PBE0-D3(BJ)//ωB97X-D3(BJ) gives gaseous CF2=CFCH=CH2 (name: 1,1,2-trifluoro-1,3-butadiene) a vertical ionization energy of 9.06 eV and an adiabatic ionization energy of 8.65 eV.
CCSD(T)//ωB97X-D3(BJ) gives gaseous SiMe2(OiPr) (name: isopropoxodimethylsilicon) (remark: not checked against measurements) a vertical ionization energy of 7.08 eV, an adiabatic ionization energy of 5.85 eV, a vertical electron affinity of 0.40 eV, an adiabatic electron affinity of 1.04 eV and an anion vertical detachment energy of 1.68 eV.
ωB97M-V//ωB97X-D3(BJ) gives gaseous W(OMe)4 (name: tetramethoxotungsten) (remark: not checked against measurements; far from the other functionals) a vertical ionization energy of 6.93 eV.
B2GP-PLYP-D3(BJ)//ωB97X-D3(BJ) gives gaseous Mo(PMe3)2 (name: bis(trimethylphosphine)molybdenum) (remark: not checked against measurements) a vertical ionization energy of 4.01 eV and an adiabatic ionization energy of 3.93 eV.
r2SCAN-D4//ωB97X-D3(BJ) gives gaseous WCp2 (name: bis(cyclopentadienyl)tungsten) (remark: not checked against measurements) a vertical ionization energy of 5.88 eV, an adiabatic ionization energy of 5.82 eV, a vertical electron affinity of 0.26 eV, an adiabatic electron affinity of 0.35 eV and an anion vertical detachment energy of 0.27 eV.
B2GP-PLYP-D3(BJ)//ωB97X-D3(BJ) gives gaseous Bi(OMe)3 (name: trimethoxobismuth) (remark: not checked against measurements) a vertical ionization energy of 9.84 eV, an adiabatic ionization energy of 8.89 eV, an adiabatic electron affinity of 0.67 eV and an anion vertical detachment energy of 2.25 eV.
PBE0-D3(BJ)//ωB97X-D3(BJ) gives gaseous Mo(CO)(NH3) (name: ammine(carbonyl)molybdenum) (remark: not checked against measurements) a vertical ionization energy of 5.77 eV, an adiabatic ionization energy of 5.51 eV, a vertical electron affinity of 0.51 eV, an adiabatic electron affinity of 0.55 eV and an anion vertical detachment energy of 0.54 eV.
r2SCAN-D4//ωB97X-D3(BJ) predicts that gaseous SiCpF3 (name: (cyclopentadienyl)trifluorosilane) (remark: not checked against measurements) has a vertical ionization energy of 8.85 eV and an adiabatic ionization energy of 8.47 eV.
ωB97M-V//ωB97X-D3(BJ) predicts that gaseous SiMe3(acac) (name: (acetylacetonato)trimethylsilane) (remark: not checked against measurements) has a vertical ionization energy of 8.72 eV, an adiabatic ionization energy (the cation is in loosely held pieces) of 7.19 eV, an adiabatic electron affinity of 0.27 eV and an anion vertical detachment energy of 0.91 eV.
PBE0-D3(BJ)//ωB97X-D3(BJ) gives gaseous c-C3F6O (name: hexafluoropropylene oxide) a vertical ionization energy of 12.52 eV.
r2SCAN-D4//ωB97X-D3(BJ) predicts that gaseous Nb(NtBu)(OH)2 (name: (tert-butylimido)dihydroxoniobium) (remark: not checked against measurements) has a vertical ionization energy of 7.07 eV, an adiabatic ionization energy of 6.65 eV, a vertical electron affinity of 0.43 eV, an adiabatic electron affinity of 0.60 eV and an anion vertical detachment energy of 0.60 eV.
PBE0-D3(BJ)//ωB97X-D3(BJ) predicts that gaseous Rh(NMe2)3 (name: tris(dimethylamido)rhodium) (remark: not checked against measurements) has a vertical ionization energy of 6.59 eV, an adiabatic electron affinity of 0.50 eV and an anion vertical detachment energy of 1.46 eV.